DFT results

According to r²SCAN+rVV10, tungsten oxide (WO3) (space group Cmcm, no. 63) has a total (electronic + ionic) dielectric constant of 74. As measured, WO3 (P21/c) has a static permittivity of 300.
According to HSE06+D3, Zr2N2Se (space group P-3m1, no. 164) has a total (electronic + ionic) dielectric constant of 22.
At the r²SCAN+rVV10 level, Cd2Cl3 (space group C2/m) shows a total (electronic + ionic) dielectric constant of 7.
According to r²SCAN+rVV10, IrGa3TeS2 (space group Cm, no. 8) has a total (electronic + ionic) dielectric constant of 18.